Simulation summary

| crystal | space group | theory | static k value |
|---|---|---|---|
| Ag<sub>2</sub>TiTeO<sub>6</sub> | #146 | DFT (r2SCAN) | 14.1 |
| MnRh<sub>2</sub>O<sub>4</sub> | #227 | r²SCAN+U and HSE06 | 9.5 |
| Mg<sub>4</sub>B<sub>6</sub>O<sub>12</sub>Se | #217 | DFT (r2SCAN) | 8.2 |
| K<sub>2</sub>ReF<sub>8</sub> | #62 | r²SCAN and HSE06 | 5.4 |
| Ge<sub>3</sub>O<sub>4</sub> | #55 | DFT (r2SCAN) | 14.0 |
| Y2GeO4(CO3) | P-1 | DFT (r2SCAN) | 11.6 |
| SrCaZnBi<sub>2</sub> | #36 | r²SCAN and r²SCAN+rVV10 | 21.3 |
| MgCr<sub>2</sub>Sb<sub>2</sub>(PO<sub>4</sub>)<sub>4</sub> | #2 | r²SCAN+U and HSE06 | 12.1 |
| C<sub>4</sub>H<sub>7</sub>ClN<sub>2</sub>Na<sub>2</sub>O<sub>4</sub>S | #74 | r²SCAN and r²SCAN+rVV10 | 4.9 |
| Co<sub>3</sub>InSnS<sub>2</sub> | #166 | DFT (r2SCAN) | 51.9 |
| Hf<sub>2</sub>(PO<sub>4</sub>)<sub>2</sub>(SO<sub>4</sub>) | #9 | DFT (r2SCAN) | 7.5 |
| SrTaAsO<sub>6</sub> | #149 | DFT (r2SCAN) | 13.5 |